DD-r2SCAN gives C on Si's site next to S on O's site in alpha-quartz SiO2 (space group P3221) (in its lowest form at each charge) (remark: not checked against measurements) a relaxation volume ΔV$_{rel}$ of the +1 charge state, Fermi energy at the valence band edge of -1.0 Å³ and a V$_{rel}$ (q = +1, E$_F$ = CBM) of 19.6 Å³.